Computed values

Calculations on La substituting for Hf at the 180° domain wall on (010) in ferroelectric orthorhombic (Pca2_1) Hf0.5Zr0.5O2 (with the tetragonal pattern kept and the polar layers in register, cations ordered in planes that alternate along c, at -1% biaxial strain across the polar axis, charge -1, defect at (0, 0, 0) of the non-polar parent's cell, one defect per 53 Å² of wall) with HSE06 on r2SCAN+rVV10 geometries (remark: not checked against measurements; uncorrected for its images' field, which can attract the wall) yield an abs(ΔE) between the two domains of 0.002 eV.

Calculations on N substituting for O at the 180° domain wall on (010) in ferroelectric orthorhombic (Pca2_1) ZrO2 (with the tetragonal pattern kept and the polar layers in register, charge -1, defect at (0.25, 0.75, 0.25) of the non-polar parent's cell, 3-fold O site, one defect per 54 Å² of wall) with r2SCAN on r2SCAN+rVV10 geometries (remark: not checked against measurements; uncorrected for its images' field, which can attract the wall) yield an abs(ΔE) between the two domains of 0.001 eV.

Calculations on substitutional Ba on the Al site at the 180° domain wall lying in the (11-20) plane of wurtzite AlN (the armchair inversion boundary, charge -1, one defect per 107 Å² of wall) with PBEsol on r2SCAN+rVV10 geometries (remark: not checked against measurements; uncorrected for its images' field, which can attract the wall) yield an abs(ΔE) between the two domains of 0.000 eV.